DFT results

FeCo4Al3 in P4/mmm, (110) surface, 6.0 Å film
functional: GGA-PBEsol
net magnetization: 0.58 μB/atom

tetragonal MgCeSn2 in I-42m, tetragonal, (1 0 1) facet, 13.5 Å film
functional: GGA-PBEsol
net magnetization: 0.19 μB/atom